First-principles data

crystal & space group & functional & result \\
\hline
SnSi3C4 & Cm & GFN1-xTB (tight binding) & volume per atom 11.6 Å³/atom \\
Na2O & P63/mmc & GW (G0W0@LDA) & calculated band gap 3.28 eV \\